DFT results

Task: estimate the ωB97X-D3(BJ) result for the reactant complex of the gas-phase protolysis Nb((CH3)3CN)(N(CH3)2)3 + N2H4 → Nb((CH3)3CN)(N(CH3)2)2(NH2NH) + HN(CH3)2 (total electron spin 0).
Answer: niobium–nitrogen distance for the bond that the reaction cleaves 2.03 Å, Mayer bond order for the niobium–nitrogen bond that undergoes cleavage in the reaction 0.77, hydrogen–nitrogen distance for the bond that the reaction cleaves 1.02 Å, Mayer bond order for the hydrogen–nitrogen bond that undergoes cleavage in the reaction 0.97, r_Nb–N (bond formed during the reaction) 2.48 Å and Mayer bond index of the Nb-N bond that the reaction creates 0.35